DFT results

1. tetragonal SrAu4Sb4 in I4/m, No. 87: PBEsol atomic volume 27 Å³/atom